First-principles data

amorphous InGaZnO4 (cooled at 3 K/ps), O atom (bonded to 2 In, 1 Ga and 1 Zn at 1.98 to 2.26 Å), defect-free, quenched sample 4; HSE06 on r2SCAN geometries (remark: such values missed their lab check; a learned potential made the glass); ¹⁷O QCC (C_Q): 2.90 MHz